According to r²SCAN ΔSCF, P on the O site (P_O) in bixbyite indium oxide (charge +1, atom: O with 1 P at 1.70 Å and 2 In at 2.21 to 2.23 Å, 1.7 Å from the defect) (remark: such values missed their lab check) has a binding-energy shift of the O 1s photoemission peak from its position in the defect-free material of 1.53 eV, an initial-state contribution to the O 1s core-level shift relative to the perfect crystal of 1.40 eV and a final-state relaxation contribution to the O 1s BE shift from the perfect-lattice value of 0.13 eV.